Calculated properties

crystal  system  method  remark  ¹⁷O NMR quadrupolar coupling parameter C_Q [MHz]  electric field gradient asymmetry parameter
amorphous InGaZnO4 generated with a cooling rate of 270 K/ps  O atom (bonded to 1 In, 1 Ga and 1 Zn; 3.62 Å from the defect) at an O vacancy (charge 0; the missing O was bonded to 1 In, 1 Ga and 2 Zn; nearest metals Ga at 1.7 Å, In at 1.8 Å, Zn at 2.5 Å, Zn at 2.6 Å and Ga at 3.4 Å)  r2SCAN  such values missed their lab check; a learned potential made the glass  -4.58  0.86